First-principles data

compound; case; theory; harmonic wavenumber of the highest-frequency mode [cm^-1]
aqueous [Hg(C6H5N3)(OH)(H2O)2]⁺; "distorted seesaw, singlet, ligand bound by 1 ring N, protonated at ring N; ligand, in any protonation state: benzotriazole"; B3LYP-D4/C-PCM with no outer waters; 3842
[Al(C₅H₇O₂)(H₂O)₄]²⁺ in aqueous solution; "octahedral, singlet, ligand bound by 2 carbonyl O; ligand, in any protonation state: acetylacetonate"; B3LYP-D4/C-PCM with no outer waters; 3808
[Cr(C₂H₃N₃)(OH)(H₂O)₄]²⁺ in aqueous solution; "octahedral, quartet, ligand bound by 1 ring N, protonated at ring N; ligand, in any protonation state: 1,2,4-triazole"; B3LYP-D4/C-PCM with no outer waters; 3801
[Zn(HS)(H₂O)₄]+ in water; "distorted trigonal bipyramidal, singlet; ligand, in any protonation state: sulfide"; B3LYP-D4/C-PCM with no outer waters; 3825
water-solvated [MoO(NH₃)(OH)₃(H₂O)] complex; distorted octahedral, S = 1/2; B3LYP-D4/C-PCM with no outer waters; 3840
water-solvated [NbOCl₂(OH)(H₂O)₂] complex; singlet with a distorted octahedral ligand arrangement; B3LYP-D4/C-PCM with no outer waters; 3827
[Cd(NH₂OH)₂(H₂O)₅]²⁺ in aqueous solution; "distorted pentagonal bipyramidal, singlet, ligand bound by 1 O on N and 1 amine N, protonated at O on N and amine N; ligand, in any protonation state: hydroxylamine"; B3LYP-D4/C-PCM with no outer waters; 3838
[Al(C₂H₃O₂)(H₂O)₅]²⁺ in aqueous solution; "octahedral, singlet, ligand bound by 1 carboxyl O; ligand, in any protonation state: acetate"; B3LYP-D4/C-PCM with no outer waters; 3806
[MoF₂(OH)₄]²⁻ dissolved in water; octahedral, spin multiplicity 3; B3LYP-D4/C-PCM with no outer waters; 3790
[Co(C₃H₆NO₂)(H₂O)₄]+ in water; "octahedral, quartet, ligand bound by 1 amine N and 1 carboxyl O; ligand, in any protonation state: L-alaninate"; B3LYP-D4/C-PCM with no outer waters; 3833
[MoCl₂(H₂O)₄]+ in water; quartet state, octahedral geometry; B3LYP-D4/C-PCM with no outer waters; 3788
PbF₃⁻ (aq); three-coordinate pyramidal, singlet; B3LYP-D4/C-PCM with no outer waters; 359